crystal & symmetry & theory & result \\
\hline
La2Au3Al4Si2 (lanthanum gold aluminum silicide) & Cmmm & r2SCAN & states at the Fermi level per eV per atom of its element (La 5d) 0.66; states at the Fermi level per eV per atom of its element (La 4f) 0.072; states at the Fermi level per eV per atom of its element (Au 5d) 0.062; states at the Fermi level per eV per atom of its element (Al 3p) 0.29; states at the Fermi level per eV per atom of its element (Si 3p) 0.18 \\
intermetallic Hf6NbZn5 & Immm & r2SCAN & electrons per atom (filled shells, Hf 5d) 3.4; band centre from the Fermi level (filled shells, Hf 5d) -1.72 eV; electrons per atom (filled shells, Nb 4d) 4.7; band centre from the Fermi level (filled shells, Nb 4d) -1.20 eV; electrons per atom (filled shells, Zn 3d) 9.9; band centre from the Fermi level (filled shells, Zn 3d) -7.14 eV \\
intermetallic BaCaAu10 & Pmmm & r2SCAN & interband ε2 (0.5 eV) 75; interband ε2 (0.75 eV) 23; interband ε2 (1 eV) 14; interband ε2 (1.25 eV) 9.9; interband ε2 (1.5 eV) 8.9; interband ε2 (2 eV) 12 \\
Fe2VCl8 & C2/m & r2SCAN+U+rVV10 & calculated band gap 1.06 eV \\
C12H36Cl2P4W & I-42m & r2SCAN+rVV10 shifted to the HSE06 gap & refractive index at 589 nm (across c) 1.83; refractive index at 589 nm (along c) 1.78 \\
Li2CdZrF8 (lithium cadmium zirconium fluoride) & I-4 & r2SCAN shifted to the HSE06 gap & refractive index at 589 nm (across c) 1.53; refractive index at 589 nm (along c) 1.54 \\
intermetallic Ca5Pt2Ga & I4/mcm & r2SCAN & formation energy -0.76 eV per atom \\
intermetallic CaYIn6 & P4/mmm & r2SCAN & field gradient Vzz (Ca) 0.33 ×10²¹ V/m²; field gradient's asymmetry (Ca) 0.00; quadrupole coupling size (Ca) 0.330 MHz; highest NQR line (Ca) 0.071 MHz; field gradient Vzz (Y) -0.90 ×10²¹ V/m²; field gradient's asymmetry (Y) 0.00 \\
intermetallic Sc2Zn2Ga & Cmmm & r2SCAN & bulk modulus 84 GPa \\
Rb2Cu2TiS4 (rubidium copper titanium sulfide) & P4_2/mcm & r2SCAN & electron effective mass 1.20 electron masses \\
Ca2ScPt7Ge3 (calcium scandium platinum germanide) & I-4m2 & r2SCAN & electrons per atom (filled shells, Sc 3d) 1.8; band centre from the Fermi level (filled shells, Sc 3d) -3.13 eV; electrons per atom (filled shells, Pt 5d) 9.1; band centre from the Fermi level (filled shells, Pt 5d) -3.58 eV; electrons per atom (filled shells, Ge 4s) 1.5; band centre from the Fermi level (filled shells, Ge 4s) -9.42 eV \\
Cs2NaSnSb2 (cesium sodium tin antimonide) & Ibam & r2SCAN+rVV10 & states at Fermi level with spin-orbit coupling 0.23 per eV per atom \\